First-principles data

Ca3AgIn2 (Cmmm) by DFT-r2SCAN => imaginary part of the interband dielectric function at 0.5 eV 36, imaginary part of the interband dielectric function at 0.75 eV 24, imaginary part of the interband dielectric function at 1 eV 24, imaginary part of the interband dielectric function at 1.25 eV 13, imaginary part of the interband dielectric function at 1.5 eV 11, imaginary part of the interband dielectric function at 2 eV 8.4
Co₃RuS₈ (R3̄) by DFT-r2SCAN => magnetic moment on the cobalt atom 1.09 Bohr magnetons, magnetic moment on the ruthenium atom -0.10 Bohr magnetons
GePd₆Y (P4/mmm) by DFT-r2SCAN => PDOS(E_F) of yttrium 4d orbitals per eV per atom of Y 0.18, PDOS(E_F) of palladium 4d orbitals per eV per atom of Pd 0.22, PDOS(E_F) of germanium 4s orbitals per eV per atom of Ge 0.021, PDOS(E_F) of germanium 4p orbitals per eV per atom of Ge 0.28
BeBiF₅ (C2/c) by r2SCAN shifted to the HSE06 gap+SOC => photon energy at which the direct absorption coefficient reaches 1 μm⁻¹ 4.75 eV, theoretical absorption edge offset above E_g 0.00 eV, photon energy at which the direct absorption coefficient reaches 10 μm⁻¹ 4.79 eV, α at 589 nm (direct transitions only) 0.00 per μm, theoretical maximum power conversion efficiency of a 0.5 μm thick solar cell from direct absorption 0.0 %
Mo3CoB3 (Cmcm) by DFT-r2SCAN => bulk modulus 328 GPa
InO₁₁P₃Pb₂ (P2₁/c) by r2SCAN shifted to the HSE06 gap => long-wavelength refractive index 1.81, electronic part of the relative permittivity (ε_el) 3.29, real part of the complex refractive index at 589 nm 1.84, static electronic birefringence 0.021, double refraction for 589 nm light 0.022, V_d 43
Co₅Ti (Cmmm) by DFT-r2SCAN => imaginary part of the interband dielectric function at 0.5 eV 52, imaginary part of the interband dielectric function at 0.75 eV 54, imaginary part of the interband dielectric function at 1 eV 44, imaginary part of the interband dielectric function at 1.25 eV 40, imaginary part of the interband dielectric function at 1.5 eV 37, imaginary part of the interband dielectric function at 2 eV 29
LaAu6Zn6 (Immm) by DFT-r2SCAN => theoretical fundamental gap including spin–orbit effects 0.00 eV
C₂₂H₄₂Si₂ (P1̄) by r2SCAN+rVV10 => elastic tensor component C11 16.6 GPa, elastic tensor component C12 7.0 GPa, elastic tensor component C13 8.9 GPa, elastic tensor component C22 16.1 GPa, elastic tensor component C23 10.2 GPa, elastic tensor component C33 18.9 GPa
MgScSe₄Y (Imma) by r2SCAN+rVV10 => elastic tensor component C11 92.7 GPa, elastic tensor component C12 35.8 GPa, elastic tensor component C13 49.4 GPa, elastic tensor component C22 96.9 GPa, elastic tensor component C23 53.3 GPa, elastic tensor component C33 80.1 GPa
Ga₂MgPd₃ (P4/mmm) by DFT-r2SCAN => absorption cross section per unit volume of a small sphere in water from 400 to 700 nm 32 μm²/μm³, absorption cross section per unit volume of a small sphere in water from 700 to 1350 nm 2.4 μm²/μm³
Ga₂MnZn (P4/mmm) by DFT-r2SCAN => free-carrier plasma frequency 5.55 eV, rms electron group velocity at E_F 9.00 ×10⁵ m/s, figure of merit ρ_0λ 15.3 ×10⁻¹⁶ Ω m², ω_p,min 5.53 eV, highest plasma frequency ω_p in any direction 5.60 eV, electrical resistivity times electron mean free path (ρ·λ) for transport along the best axis 15.3 ×10⁻¹⁶ Ω m²
ClKO₃S (Pnma) by DFT-r2SCAN => mean Bader charge on potassium atoms 0.91 e, mean Bader charge on sulfur atoms 3.60 e, mean Bader charge on chlorine atoms -0.38 e, mean Bader charge on oxygen atoms -1.38 e
Mn₄Sb₁₂Sr (Im3̄) by DFT-r2SCAN => magnitude of the Mn quadrupole coupling constant 2.82 MHz, max. NQR freq. (Mn) 0.757 MHz, electric field gradient V_zz at Sb -19.9 ×10²¹ V/m², asymmetry parameter of the electric field gradient at Sb 0.38, magnitude of the Sb quadrupole coupling constant 262 MHz, max. NQR freq. (Sb) 76.5 MHz
Au₂Co₃Ga₈ (Cmmm) by DFT-r2SCAN => magnetization M 0.0 μB per atom
Cl₆CsSbSr (P312) by r2SCAN+rVV10 => formation energy relative to the convex hull 89 meV/atom, cohesive energy 3.43 eV/atom, calculated density 2.77 g cm⁻³, DFT+SOC formation energy -1.937 eV/atom